Hf2ZrGeO8 [P2, no. 3]; r2SCAN meta-GGA; Zr-site bond length averaged over the 6 nearest neighbours 2.092 Å
ZrSnS4 [C2/m]; PBE+D3(BJ); Zr-site bond length averaged over the 6 nearest neighbours 2.571 Å
ZrPtS2Se2 [P2/m, no. 10]; PBE+D3(BJ); Zr-site bond length averaged over the 6 nearest neighbours 2.598 Å
Zr4SSe6Te [Pm, no. 6]; PBE+D3(BJ); Zr-site bond length averaged over the 6 nearest neighbours 2.714 Å
ZrTi2VS8 [P2/m]; GGA-PBEsol; Zr-site bond length averaged over the 6 nearest neighbours 2.516 Å
Ge4WZrO8 [P2/m, no. 10]; GGA-PBEsol; Zr-site bond length averaged over the 6 nearest neighbours 2.105 Å
HfZr2SnS8 [C2/m, no. 12]; GGA-PBE; Zr-site bond length averaged over the 6 nearest neighbours 2.584 Å
Zr4SSe7 [Pm, no. 6]; r²SCAN+D3(BJ); Zr-site bond length averaged over the 6 nearest neighbours 2.674 Å
Ta2ZrCN2 [Cm, no. 8]; GGA-PBE; Zr-site bond length averaged over the 6 nearest neighbours 2.281 Å
WZr2SnS8 [C2/m, no. 12]; GGA-PBE; Zr-site bond length averaged over the 6 nearest neighbours 2.572 Å
Zr4S5Se3 [Pm, no. 6]; PBE+D3(BJ); Zr-site bond length averaged over the 6 nearest neighbours 2.605 Å
ZrPtSe4 [C2/m, no. 12]; r²SCAN+rVV10; Zr-site bond length averaged over the 6 nearest neighbours 2.685 Å
TaZrSe4 [P2/m]; PBE+D3(BJ); Zr-site bond length averaged over the 6 nearest neighbours 2.667 Å
ZrGeO4 [P2_1/c, no. 14]; GGA-PBE; Zr-site bond length averaged over the 6 nearest neighbours 2.106 Å
HfTiZr2S8 [C2/m, no. 12]; r2SCAN meta-GGA; Zr-site bond length averaged over the 6 nearest neighbours 2.564 Å
Zr3VS8 [P2/m, no. 10]; PBE+D3(BJ); Zr-site bond length averaged over the 6 nearest neighbours 2.539 Å